near-interfacial Si-site C in the SiO2/4H-SiC(11-20) system, in 4H-SiC, 2.3 Å from interface 1, site coordinated by 4 C by HISS (remark: one site in one model; shallow levels aren't counted) -> stable charge with the Fermi level at the VBM of 4H-SiC 1 e, stable charge with the Fermi level at the CBM of 4H-SiC 0.00 e